formula	symmetry	case	theory	remark	conduction-band effective mass [m_e]
CaMg$_2$S$_3$	Immm	-	HSE06	doubtful	0.42
PbCdSn$_2$Se$_4$	C2/m	-	MS-PBEl	-	0.18
In5GaTeSe5	Cm	sheet, 2 layers	r2SCAN+D3(BJ)	-	0.17
CsRbNa2Zn2S4	C2	-	r²SCAN	-	0.29
Ca2HgI4	R-3m	-	HISS+SOC	-	0.72
SnTeS$_4$	C2/m	2D form, 1 ML	rVV10	-	0.46
CuSe$_2$Cl	P2$_1$/c	2D form, 1 ML	HISS+SOC	-	1.18
Na$_2$LaYTe$_3$S	Pm	-	r²SCAN	-	0.52
RbLiZnO2	C2/m	-	r2SCAN+D4	-	0.36
ordered InTe$_{0.5}$Se$_{0.5}$	P6$_3$mc	2D form, N = 2 layers	rev-vdW-DF2	-	0.14
SrYAuSe$_3$	P2$_1$/m	-	r2SCAN+D3(BJ)	-	0.26
ScAlInGaO$_6$	R3	-	GGA-PBEsol	-	0.34
Cd$_4$ZnSTe$_2$Se$_2$	C2	-	GGA-PBEsol	-	0.06
AgAlO2	P63/mmc	-	r²SCAN	-	0.52
Ba$_3$Sr$_3$TiO$_8$	C2/m	-	HSE06	doubtful: two programs disagree under PBEsol	0.61
Ag$_2$GaBS$_4$	C2	-	r²SCAN	-	0.22
ordered Zn$_{0.5}$Cd$_{0.5}$O$_2$	P2$_1$/c	-	HSE06	doubtful	1.73
Sr$_4$Ca$_4$SiGe$_3$	I4mm	-	optPBE-vdW	-	0.36
Ba$_3$SrTaNbO$_9$	P3m1	-	r²SCAN	doubtful: two programs disagree under PBEsol	0.94
Zn$_3$HgGe$_2$Te$_8$	C2	-	BLYP+D3	doubtful: the gap is so narrow that the bands may be inverted	0.22
Cs$_2$ZnSnTe$_2$Se$_2$	C2	-	GGA-PBEsol	doubtful	0.43
layered lithium niobite	-	-	r²SCAN	-	1.66
InGa$_3$Te$_2$Se$_2$	Cm	2D form, N = 2 layers	rev-vdW-DF2	-	0.13
ordered MoSe$_{0.5}$Te$_{1.5}$	Cm	-	rVV10	doubtful	0.60